Calculated properties

ordered Ca₂Zn₀.₅Cd₀.₅Si (space group P4/mmm, no. 123)
functional: DFT-PBEsol
ΔH_mix relative to Ca₂ZnSi (Fm3̄m) and Ca₂CdSi (Fm3̄m): 0.954 meV atom⁻¹

ordered Ca₂Zn₀.₂₅Cd₀.₇₅Si (space group Pm3̄m, no. 221)
functional: MS-PBEl
remark: doubtful: it includes the strain energy of another functional's geometry
ΔH_mix relative to Ca₂ZnSi (Fm3̄m) and Ca₂CdSi (Fm3̄m): 0.514 meV atom⁻¹